Calculated properties

Formula, Symmetry, System, Functional, Lowest optical phonon at the zone centre (negative if imaginary) [cm⁻¹]
PbSrGe2O6, P4/mmm, -, SevenNet-0 (machine-learned potential), -38.40
Al4TeSe2S, P3m1, +1.5% shear strain between [1-100] and [0001], PBE+D3(BJ), 22.71
MoWO5, I4mm, -, MACE-MPA-0 (machine-learned potential), -108.3
wurtzite InAs, P63mc, -, GGA-PBE, 37.68
CsCuMoS4, F-43m, -, PET-OMat-S (machine-learned potential), -79.97
Sr2PbNbO6, P4/mmm, -, SevenNet-l3i5 (machine-learned potential), -155.5
TiPtS4, P-3m1, -, optB88-vdW, 35.68
Hf3VSi8, C222, -, PET-OMat-S (machine-learned potential), 118.8
BiSb, R3m, +3% (11-20) biaxial strain, GGA-PBEsol, 85.30
LaAl4, I4/mmm, -, GGA-PBEsol, 117.0
Mg2TlZn, F-43m, -, GGA-PBE, 70.75
graphite (C), P63/mmc, +0.5% (0001) biaxial strain, r2SCAN+rVV10, 47.37
α-GeTe, R3m, -, GGA-PBE, 91.37
anatase HfO2, I41/amd, +1% (001) biaxial strain, MACE-MPA-0+D3(BJ) (machine-learned potential), 97.74
Sn2GePb, P-4m2, -, PET-MAD-S 1.6 (machine-learned potential), 35.82
omeiite (OsAs2), -, -, GGA-PBE, 127.8
Ga2AsCl, Pmn21, -, r²SCAN, 42.16
PbAl2SnO6, P-3m1, -, SevenNet-l3i5 (machine-learned potential), 49.09
Na2WO4, Cmcm, -, r²SCAN, 29.80
Sn7C, P-43m, -3% (001) biaxial strain, GGA-PBE, 32.35
Cs2ClBr, P4/mmm, +2.4% (001) biaxial strain, GGA-PBEsol, 32.77
GaY2N3, P3m1, -, MACE-MPA-0 (machine-learned potential), 56.62
V2SiN2S2, P-6m2, -, GGA-PBEsol, 154.6
Ga7N2P3As2, Cm, -, SevenNet-0 (machine-learned potential), 60.68